DFT results

We ran r²SCAN on Al2Se5 (I4/m, No. 87) and found that its static relative permittivity is 23.0.